Relaxed structures from a DFT study of Ti on Ga's site at the Ga core of the Lomer edge dislocation in GaAs (F-43m)

They can include metastable forms and reference structures, such as a clean host or a free molecule. Learned potentials proposed many of the starting structures, and made any amorphous part.

The defect in the dipole's cell (As280Ga279Ti, net moment 1 μB), relaxed in r2SCAN:
560
Lattice="19.9079 -20.1493 -2.0116 19.9108 20.1493 1.9971 0 0 16.0337" pbc="T T T"
Ga 19.949 -18.002 -0.009
As 22.045 -16.565 -0.011
As 18.08 -16.501 -0.008
Ga 24.436 -12.285 -0.011
Ga 20.447 -12.245 -0.008
Ga 16.548 -12.142 -0.008
Ga 12.632 -11.984 -0.006
As 26.511 -10.888 -0.011
As 18.534 -10.753 -0.007
As 22.459 -10.81 -0.009
As 10.615 -10.678 -0.005
As 14.637 -10.679 -0.008
Ga 8.62 -6.683 0.005
Ga 12.611 -6.683 0.004
Ga 16.507 -6.566 -0.005
Ga 20.376 -6.476 -0.008
Ga 24.388 -6.467 -0.01
Ga 28.478 -6.385 -0.011
Ga 32.572 -6.386 -0.012
As 6.724 -5.224 0.006
As 14.506 -5.225 0.004
As 18.359 -5.037 -0.006
As 22.323 -5.026 -0.009
As 26.363 -4.976 -0.009
As 34.687 -4.976 -0.014
As 30.525 -4.866 -0.011
Ga 5.545 -0.824 0.003
Ga 15.685 -0.824 -0.001
Ga 1.537 -0.741 0
Ga 19.694 -0.741 -0.007
Ga 23.732 -0.698 -0.008
Ga 37.319 -0.697 -0.015
Ga 27.806 -0.625 -0.011
Ga 33.245 -0.625 -0.012
As 10.615 -5.351 0.076
Ga 9.402 -1.211 0.054
Ga 11.828 -1.211 0.054
As 19.551 -19.401 1.996
Ga 18.3 -15.089 1.996
Ga 22.259 -15.141 1.994
As 20.335 -13.666 1.996
As 24.347 -13.738 1.993
As 16.477 -13.519 1.996
Ga 18.536 -9.361 1.997
Ga 22.463 -9.364 1.995
Ga 26.505 -9.398 1.993
Ga 10.615 -9.341 2.001
Ga 14.634 -9.337 1.997
As 8.606 -8.024 2.005
As 12.623 -8.024 2.004
As 16.58 -7.933 1.999
As 20.475 -7.899 1.996
As 24.47 -7.928 1.994
As 28.509 -7.883 1.993
Ga 6.831 -3.86 2.01
Ga 14.4 -3.86 2.008
Ga 18.171 -3.625 1.999
Ga 22.138 -3.595 1.996
Ga 26.229 -3.518 1.995
Ga 34.821 -3.519 1.991
Ga 30.526 -3.368 1.993
As 8.784 -2.512 2.025
As 12.447 -2.513 2.025
As 5.112 -2.212 2.006
As 16.119 -2.212 2.002
As 20.053 -2.145 1.997
As 24.062 -2.117 1.997
As 36.987 -2.116 1.989
As 28.222 -2.018 1.994
As 32.827 -2.018 1.992
Ga 8.187 1.919 2.008
Ga 13.045 1.919 2.006
Ga 4.055 2.1 2.003
Ga 17.177 2.1 1.997
Ga 21.191 2.147 1.997
Ga 25.117 2.209 1.995
Ga 35.935 2.21 1.99
Ga 28.791 2.674 1.995
Ga 32.26 2.674 1.991
As 10.616 3.11 2.002
As 6.242 3.469 2
As 14.989 3.469 1.998
As 19.095 3.584 1.997
As 23.06 3.647 1.995
As 26.768 3.929 1.995
As 34.283 3.93 1.991
As 30.526 4.272 1.993
Ga 8.602 7.72 2.001
Ga 12.631 7.72 2
Ga 16.706 7.863 1.998
Ga 20.694 7.904 1.996
Ga 24.593 8.006 1.994
Ga 28.509 8.165 1.993
As 10.617 9.242 2
As 14.63 9.261 1.999
As 18.682 9.339 1.997
As 22.607 9.396 1.996
As 26.504 9.47 1.992
Ga 24.634 13.584 1.995
Ga 16.755 13.682 1.998
Ga 20.765 13.673 1.997
As 18.819 15.123 1.998
As 22.782 15.113 1.997
Ga 10.615 -4.013 2.083
Ga 19.948 -18 4
As 22.043 -16.563 3.999
As 18.079 -16.5 4.001
Ga 24.435 -12.285 3.998
Ga 20.448 -12.245 4
Ga 16.549 -12.144 4
Ga 12.632 -11.984 4.003
As 26.511 -10.888 3.997
As 18.534 -10.754 4.001
As 22.459 -10.81 4
As 10.615 -10.678 4.005
As 14.639 -10.681 4.001
Ga 8.622 -6.681 4.01
Ga 12.609 -6.681 4.008
Ga 16.506 -6.565 4.004
Ga 20.378 -6.476 4.001
Ga 24.389 -6.467 3.999
Ga 28.479 -6.385 3.998
Ga 32.572 -6.386 3.997
As 10.615 -5.384 4.036
As 6.722 -5.225 4.009
As 14.508 -5.225 4.007
As 18.361 -5.038 4.003
As 22.325 -5.027 4
As 26.364 -4.976 3.999
As 34.686 -4.976 3.995
As 30.525 -4.866 3.997
Ga 9.398 -1.217 4.019
Ga 11.833 -1.218 4.019
Ga 5.546 -0.817 4.01
Ga 15.684 -0.816 4.005
Ga 1.534 -0.739 4.008
Ga 19.697 -0.739 4.002
Ga 23.733 -0.697 4.001
Ga 37.317 -0.697 3.994
Ga 27.807 -0.625 3.998
Ga 33.244 -0.624 3.996
As 7.743 0.538 4.009
As 13.487 0.538 4.007
As 3.674 0.699 4.008
As 17.557 0.7 4.002
As 21.588 0.748 4.001
As 25.617 0.828 3.999
As 35.435 0.83 3.995
As 29.281 1.338 3.999
As 31.77 1.338 3.996
Ga 10.616 4.641 4.006
Ga 6.405 4.915 4.005
Ga 14.828 4.914 4.003
Ga 18.882 5.008 4.002
Ga 22.842 5.059 3.999
Ga 26.678 5.301 3.998
Ga 34.374 5.301 3.995
Ga 30.526 5.571 3.997
As 8.583 6.215 4.005
As 12.65 6.215 4.004
As 16.794 6.41 4.002
As 20.807 6.483 4
As 24.664 6.63 3.998
As 28.516 6.833 3.997
As 32.536 6.834 3.996
Ga 10.617 10.747 4.004
Ga 14.638 10.751 4.004
Ga 18.678 10.784 4.001
Ga 22.605 10.789 4
Ga 26.507 10.812 3.997
As 16.672 12.221 4.002
As 20.666 12.249 4.001
As 24.561 12.217 4
As 12.632 12.266 4.004
Ga 22.971 16.524 4.002
Ga 19.004 16.555 4.002
As 21.088 18.004 4.002
As 19.551 -19.4 6.004
Ga 18.299 -15.088 6.006
Ga 22.259 -15.141 6.004
As 20.334 -13.666 6.005
As 24.347 -13.738 6.003
As 16.477 -13.518 6.006
Ga 18.537 -9.361 6.006
Ga 22.464 -9.365 6.004
Ga 26.505 -9.398 6.002
Ga 10.615 -9.336 6.009
Ga 14.635 -9.34 6.007
As 8.601 -8.027 6.009
As 12.629 -8.026 6.008
As 16.582 -7.935 6.007
As 20.476 -7.9 6.005
As 24.471 -7.928 6.003
As 28.51 -7.882 6.002
Ga 10.615 -4.02 6.009
Ga 6.838 -3.858 6.01
Ga 14.393 -3.858 6.008
Ga 18.169 -3.623 6.006
Ga 22.138 -3.595 6.004
Ga 26.23 -3.518 6.004
Ga 34.82 -3.518 5.999
Ga 30.526 -3.367 6.001
As 8.789 -2.51 6.008
As 12.442 -2.511 6.008
As 5.114 -2.212 6.011
As 16.116 -2.212 6.006
As 20.053 -2.145 6.005
As 24.063 -2.117 6.005
As 36.987 -2.116 5.998
As 28.223 -2.018 6.002
As 32.827 -2.018 6.001
Ga 8.184 1.924 6.01
Ga 13.048 1.924 6.007
Ga 4.053 2.104 6.012
Ga 17.179 2.104 6.005
Ga 21.193 2.148 6.005
Ga 25.118 2.21 6.003
Ga 35.934 2.211 5.999
Ga 28.792 2.675 6.003
Ga 32.26 2.675 5.999
As 10.616 3.111 6.009
As 6.239 3.473 6.01
As 14.992 3.473 6.007
As 19.098 3.586 6.007
As 23.062 3.648 6.004
As 26.768 3.93 6.003
As 34.283 3.931 5.999
As 30.526 4.273 6.001
Ga 8.602 7.721 6.009
Ga 12.632 7.721 6.008
Ga 16.706 7.863 6.007
Ga 20.694 7.903 6.004
Ga 24.592 8.005 6.002
Ga 28.509 8.165 6.002
As 10.617 9.242 6.008
As 14.63 9.261 6.008
As 18.682 9.339 6.006
As 22.607 9.396 6.004
As 26.502 9.468 6.001
Ga 24.635 13.585 6.005
Ga 16.754 13.682 6.007
Ga 20.764 13.673 6.006
As 18.817 15.123 6.006
As 22.78 15.111 6.006
Ga 19.949 -18.001 8.009
As 22.045 -16.564 8.008
As 18.08 -16.5 8.01
Ga 24.436 -12.285 8.008
Ga 20.448 -12.245 8.01
Ga 16.549 -12.144 8.012
Ga 12.632 -11.984 8.012
As 26.511 -10.888 8.006
As 18.534 -10.753 8.01
As 22.459 -10.809 8.009
As 10.615 -10.678 8.012
As 14.639 -10.681 8.013
Ga 8.622 -6.681 8.009
Ga 12.609 -6.68 8.008
Ga 16.506 -6.564 8.009
Ga 20.378 -6.476 8.008
Ga 24.389 -6.467 8.007
Ga 28.479 -6.385 8.006
Ga 32.572 -6.385 8.005
As 10.615 -5.383 7.982
As 6.722 -5.225 8.011
As 14.508 -5.225 8.008
As 18.361 -5.038 8.009
As 22.325 -5.027 8.008
As 26.364 -4.976 8.008
As 34.686 -4.976 8.003
As 30.525 -4.866 8.005
Ga 9.398 -1.217 7.997
Ga 11.833 -1.218 7.998
Ga 5.546 -0.817 8.012
Ga 15.684 -0.816 8.008
Ga 1.534 -0.739 8.016
Ga 19.697 -0.739 8.009
Ga 23.733 -0.697 8.009
Ga 37.317 -0.696 8.002
Ga 27.807 -0.624 8.006
Ga 33.244 -0.624 8.005
As 7.743 0.538 8.01
As 13.487 0.538 8.008
As 3.674 0.699 8.015
As 17.557 0.7 8.009
As 21.589 0.748 8.01
As 25.617 0.829 8.008
As 35.435 0.83 8.003
As 29.281 1.338 8.007
As 31.77 1.338 8.004
Ga 10.616 4.641 8.011
Ga 6.405 4.915 8.014
Ga 14.828 4.914 8.012
Ga 18.882 5.008 8.011
Ga 22.842 5.06 8.009
Ga 26.677 5.301 8.008
Ga 34.374 5.302 8.004
Ga 30.526 5.572 8.006
As 8.583 6.215 8.014
As 12.65 6.215 8.012
As 16.794 6.41 8.013
As 20.807 6.483 8.01
As 24.664 6.631 8.008
As 28.516 6.833 8.007
As 32.536 6.834 8.005
Ga 10.617 10.747 8.013
Ga 14.637 10.751 8.013
Ga 18.677 10.784 8.01
Ga 22.604 10.788 8.009
Ga 26.506 10.809 8.007
As 16.671 12.221 8.011
As 20.665 12.249 8.01
As 24.56 12.215 8.007
As 12.632 12.266 8.013
Ga 22.973 16.526 8.009
Ga 19.004 16.555 8.01
As 21.088 18.004 8.009
Ga 10.615 -4.012 9.935
As 19.553 -19.402 10.013
Ga 18.3 -15.089 10.015
Ga 22.26 -15.141 10.012
As 20.335 -13.666 10.014
As 24.348 -13.74 10.012
As 16.477 -13.518 10.016
Ga 18.536 -9.36 10.014
Ga 22.463 -9.364 10.013
Ga 26.505 -9.398 10.01
Ga 10.615 -9.341 10.017
Ga 14.633 -9.337 10.017
As 8.606 -8.024 10.013
As 12.623 -8.024 10.012
As 16.58 -7.932 10.014
As 20.475 -7.899 10.013
As 24.47 -7.928 10.012
As 28.509 -7.882 10.01
Ga 6.832 -3.86 10.009
Ga 14.4 -3.86 10.007
Ga 18.171 -3.625 10.012
Ga 22.138 -3.595 10.012
Ga 26.229 -3.518 10.012
Ga 34.821 -3.518 10.007
Ga 30.526 -3.367 10.01
As 8.784 -2.512 9.992
As 12.447 -2.513 9.992
As 5.112 -2.212 10.015
As 16.119 -2.212 10.011
As 20.053 -2.145 10.013
As 24.063 -2.117 10.013
As 36.987 -2.116 10.006
As 28.222 -2.017 10.011
As 32.827 -2.017 10.009
Ga 8.187 1.92 10.011
Ga 13.045 1.919 10.009
Ga 4.055 2.1 10.02
Ga 17.177 2.1 10.014
Ga 21.192 2.148 10.014
Ga 25.117 2.21 10.012
Ga 35.935 2.211 10.008
Ga 28.791 2.675 10.012
Ga 32.26 2.675 10.008
As 10.616 3.111 10.016
As 6.242 3.47 10.019
As 14.99 3.469 10.017
As 19.095 3.584 10.016
As 23.061 3.648 10.013
As 26.768 3.93 10.012
As 34.283 3.931 10.008
As 30.526 4.273 10.01
Ga 8.602 7.72 10.018
Ga 12.631 7.72 10.017
Ga 16.706 7.863 10.017
Ga 20.694 7.904 10.014
Ga 24.592 8.005 10.014
Ga 28.509 8.165 10.011
As 10.617 9.242 10.017
As 14.63 9.261 10.017
As 18.682 9.339 10.015
As 22.607 9.396 10.013
As 26.502 9.468 10.013
Ga 24.635 13.585 10.01
Ga 16.754 13.682 10.015
Ga 20.764 13.673 10.013
As 18.817 15.123 10.014
As 22.78 15.111 10.012
As 10.615 -5.35 11.942
Ga 19.95 -18.002 12.017
As 22.046 -16.565 12.016
As 18.081 -16.501 12.018
Ga 24.435 -12.285 12.015
Ga 20.448 -12.245 12.018
Ga 16.548 -12.142 12.02
Ga 12.632 -11.984 12.021
As 26.511 -10.888 12.014
As 18.534 -10.753 12.018
As 22.459 -10.809 12.017
As 10.615 -10.678 12.022
As 14.637 -10.678 12.022
Ga 8.62 -6.683 12.014
Ga 12.611 -6.682 12.012
Ga 16.508 -6.566 12.019
Ga 20.376 -6.476 12.017
Ga 24.387 -6.467 12.016
Ga 28.478 -6.385 12.014
Ga 32.572 -6.385 12.013
As 6.725 -5.224 12.013
As 14.506 -5.224 12.011
As 18.359 -5.036 12.017
As 22.322 -5.026 12.016
As 26.363 -4.976 12.016
As 34.687 -4.976 12.012
As 30.525 -4.866 12.014
Ga 9.402 -1.211 11.963
Ga 11.828 -1.211 11.963
Ga 5.545 -0.824 12.018
Ga 15.685 -0.824 12.014
Ga 1.537 -0.74 12.024
Ga 19.695 -0.74 12.017
Ga 23.732 -0.698 12.018
Ga 37.319 -0.697 12.01
Ga 27.806 -0.625 12.015
Ga 33.245 -0.624 12.013
As 7.738 0.534 12.019
As 13.493 0.534 12.017
As 3.677 0.696 12.026
As 17.554 0.696 12.019
As 21.587 0.747 12.019
As 25.615 0.828 12.016
As 35.436 0.83 12.012
As 29.281 1.337 12.016
As 31.77 1.338 12.012
Ga 10.616 4.639 12.02
Ga 6.407 4.912 12.024
Ga 14.826 4.912 12.021
Ga 18.881 5.008 12.02
Ga 22.841 5.059 12.018
Ga 26.678 5.301 12.016
Ga 34.374 5.301 12.013
Ga 30.526 5.571 12.015
As 8.583 6.214 12.022
As 12.649 6.214 12.021
As 16.792 6.409 12.021
As 20.806 6.483 12.018
As 24.664 6.63 12.018
As 28.516 6.833 12.015
As 32.536 6.834 12.014
Ga 10.617 10.748 12.021
Ga 14.637 10.751 12.021
Ga 18.678 10.785 12.019
Ga 22.605 10.789 12.017
Ga 26.508 10.812 12.017
As 16.672 12.221 12.02
As 20.666 12.25 12.018
As 24.561 12.217 12.015
As 12.632 12.267 12.021
Ga 22.971 16.524 12.015
Ga 19.004 16.555 12.018
As 21.088 18.004 12.017
As 19.553 -19.402 14.021
Ga 18.3 -15.089 14.022
Ga 22.26 -15.141 14.02
As 20.335 -13.666 14.022
As 24.348 -13.74 14.018
As 16.477 -13.519 14.023
Ga 18.535 -9.361 14.022
Ga 22.463 -9.364 14.021
Ga 26.505 -9.398 14.018
Ga 10.615 -9.339 14.025
Ga 14.628 -9.331 14.024
As 8.612 -8.013 14.026
As 12.618 -8.012 14.025
As 16.579 -7.932 14.023
As 20.474 -7.9 14.021
As 24.47 -7.928 14.02
As 28.509 -7.882 14.018
Ti 10.615 -4.059 14.026
Ga 6.852 -3.885 14.026
Ga 14.379 -3.885 14.024
Ga 18.154 -3.628 14.022
Ga 22.13 -3.595 14.021
Ga 26.226 -3.518 14.02
Ga 34.824 -3.519 14.016
Ga 30.526 -3.368 14.018
As 8.809 -2.48 14.025
As 12.422 -2.481 14.025
As 5.143 -2.218 14.027
As 16.088 -2.217 14.023
As 20.039 -2.146 14.022
As 24.056 -2.118 14.022
As 36.993 -2.117 14.014
As 28.22 -2.018 14.019
As 32.83 -2.018 14.017
Ga 8.192 1.913 14.027
Ga 13.04 1.913 14.024
Ga 4.056 2.101 14.029
Ga 17.177 2.101 14.022
Ga 21.191 2.147 14.022
Ga 25.117 2.209 14.02
Ga 35.935 2.21 14.016
Ga 28.791 2.674 14.02
Ga 32.26 2.674 14.016
As 10.616 3.108 14.025
As 6.246 3.465 14.027
As 14.986 3.464 14.024
As 19.095 3.584 14.024
As 23.06 3.647 14.021
As 26.768 3.929 14.02
As 34.283 3.93 14.016
As 30.526 4.272 14.018
Ga 8.602 7.72 14.026
Ga 12.631 7.72 14.025
Ga 16.706 7.863 14.024
Ga 20.694 7.904 14.022
Ga 24.593 8.007 14.022
Ga 28.509 8.165 14.02
As 10.617 9.242 14.025
As 14.63 9.261 14.025
As 18.682 9.339 14.023
As 22.607 9.396 14.021
As 26.504 9.47 14.022
Ga 24.634 13.584 14.02
Ga 16.755 13.682 14.024
Ga 20.765 13.673 14.022
As 18.819 15.123 14.023
As 22.782 15.112 14.02
As 7.738 0.534 16.034
As 13.493 0.534 16.031
As 3.677 0.696 16.031
As 17.554 0.696 16.025
As 21.586 0.746 16.026
As 25.615 0.828 16.024
As 35.436 0.829 16.02
As 29.281 1.337 16.024
As 31.77 1.337 16.021
Ga 10.617 4.639 16.031
Ga 6.407 4.912 16.03
Ga 14.826 4.912 16.027
Ga 18.881 5.008 16.027
Ga 22.841 5.059 16.025
Ga 26.677 5.3 16.024
Ga 34.374 5.301 16.02
Ga 30.526 5.57 16.023
As 8.583 6.214 16.03
As 12.649 6.214 16.029
As 16.793 6.409 16.028
As 20.806 6.483 16.026
As 24.663 6.63 16.025
As 28.516 6.832 16.023
As 32.536 6.833 16.022
Ga 10.617 10.748 16.03
Ga 14.638 10.751 16.029
Ga 18.679 10.784 16.027
Ga 22.606 10.789 16.025
Ga 26.513 10.818 16.024
As 16.672 12.221 16.028
As 20.667 12.249 16.026
As 24.562 12.217 16.024
As 12.632 12.267 16.029
Ga 22.987 16.521 16.025
Ga 19.012 16.555 16.027
As 21.102 18.003 16.026
